PbVS3 (space group Pm-3m)
functional: DFT (LDA)
near-Fermi-level density of states (DOS, window half-width ≈ 0.2 eV): 0.670 states/eV per atom

SnSiGe2 (space group R3m)
functional: DFT-PBEsol
atomic volume: 24.8 Å^3/atom